{"compound": "L12 Pb₃U", "system": "(111) face, film 10.9 angstroms in thickness", "method": "PBEsol+SOC", "remark": "not the ground state; doubtful", "E_surf [J m⁻²]": 0.63}
{"compound": "AcCN₂F", "space_group": "P2₁/m", "system": "(010) face, film 10.3 angstroms in thickness", "method": "r2SCAN+SOC", "remark": "doubtful: it includes the strain energy of another functional's geometry", "E_surf [J m⁻²]": 0.78}